First-principles data

lithium gallium diselenide in #115, (001) surface | r2SCAN+rVV10 | surface energy: 0.57 J/m2
Fe₂MnAl in #139, (001) surface | DFT-r2SCAN | surface energy: 2.26 J/m2
LiRh2Al in Fm-3m, (331) surface | DFT-r2SCAN | surface energy: 2.03 J/m2
(N2O)(SO2F2)2 in P1, (01-1) surface | r2SCAN+rVV10 | surface energy: 0.10 J/m2
Cs₆TlPb₅Br₁₈ in #2, (102̄) surface | r2SCAN+rVV10 | surface energy: 0.28 J/m2
Sr3La(CN2)2F5 in Cm, (11-2) surface | DFT-r2SCAN | surface energy: 0.68 J/m2
Ti₄Re₂O in #227, (211) surface | DFT-r2SCAN | surface energy: 2.40 J/m2
Cu₂Cd₃Ge₄S₁₂ in #82, (103) surface | DFT-r2SCAN | surface energy: 0.49 J/m2
Al₃VO₆ in #2, (102̄) surface | r2SCAN+U | surface energy: 1.69 J/m2
CuAlSi₂As₄ in #82, (121) surface | DFT-r2SCAN | surface energy: 0.86 J/m2
Zr₂ON₂ in #12, (401̄) surface | DFT-r2SCAN | surface energy: 1.36 J/m2
ZrCu₄Zn in #216, (100) surface | DFT-r2SCAN | surface energy: 1.94 J/m2